{"compound": "LiPZn", "space_group": "P63mc, #186", "method": "DFT (PBEsol)", "elastic constant C13 [GPa]": 26.06, "elastic constant C33 [GPa]": 136.0, "elastic constant C44 [GPa]": 48.16, "Poisson's ratio (Hill average)": 0.230, "longitudinal speed of sound in a polycrystal [km/s]": 5.931, "transverse speed of sound in a polycrystal [km/s]": 3.512}
{"compound": "zinc-blende InSb", "space_group": "F-43m", "system": "+2.4% uniaxial strain along [110]", "method": "DFT (r2SCAN)", "energy relative to the unstrained cell [meV/atom]": 3.413, "uniaxial stress, positive in tension [GPa]": 1.323}